r²SCAN+rVV10 predicts that monoclinic La<sub>2</sub>S<sub>3</sub> (C2/m) has a conduction-band effective mass of 0.73 mₑ.

DFT (r2SCAN) predicts that tetragonal AgI<sub>3</sub>O<sub>8</sub> (I-4) has an E_above_hull of 0.0 meV per atom, a cohesive energy of 2.71 eV per atom, a mass per unit volume of 5.22 g/cm³ and an E<sub>form</sub> (SOC) of -0.249 eV per atom.

DFT (r2SCAN) gives Ag3GeCl2F6 (C2/m) a mean Bader basin volume V<sub>Bader</sub> of Ag of 18.2 Å^3, a mean Bader basin volume V<sub>Bader</sub> of Ge of 5.5 Å^3, a mean Bader basin volume V<sub>Bader</sub> of Cl of 24.8 Å^3 and a mean Bader basin volume V<sub>Bader</sub> of F of 13.6 Å^3.

r²SCAN+U gives monoclinic Fe<sub>4</sub>O<sub>3</sub>F<sub>5</sub> (Cm) an E_above_hull of 44 meV per atom and a mass per unit volume of 4.51 g/cm³.

r²SCAN+U gives tetragonal KSr<sub>2</sub>Cr<sub>2</sub>F<sub>11</sub> (I4/mmm) a computed minimum direct band gap of 4.25 eV.

r²SCAN+U shifted to the HSE06 gap predicts that cubic Fr<sub>2</sub>RbMoF<sub>6</sub> (Fm-3m) has a long-wavelength refractive index of 1.59, a high-frequency dielectric constant of 2.53, an index of refraction at 589 nm of 1.61, a reciprocal dispersive power of 63, a photon energy at which the direct absorption coefficient reaches 1 μm⁻¹ of 6.85 eV and a computed excess of the optical onset over the energy gap of 3.17 eV.

DFT (r2SCAN) predicts that tetragonal Fe<sub>8</sub>Ge (I4/mmm) (remark: elastically unstable) has a 11 component of the elastic stiffness tensor in Voigt notation of 286 GPa, a 12 component of the elastic stiffness tensor in Voigt notation of 74.7 GPa, a 13 component of the elastic stiffness tensor in Voigt notation of 114 GPa, a 33 component of the elastic stiffness tensor in Voigt notation of 234 GPa, a 44 component of the elastic stiffness tensor in Voigt notation of 46.0 GPa and a 66 component of the elastic stiffness tensor in Voigt notation of -35.1 GPa.

r²SCAN+rVV10 gives triclinic C<sub>17</sub>H<sub>15</sub>IO<sub>2</sub>S (P-1) a 2p-projected electron count per C site in the occupied bands of 2.8, an occupied C 2p band centre relative to the VBM of -4.93 eV, a 1s-projected electron count per H site in the occupied bands of 0.7, an occupied H 1s band centre relative to the VBM of -5.56 eV, a 2p-projected electron count per O site in the occupied bands of 4.5 and an occupied O 2p band centre relative to the VBM of -4.27 eV.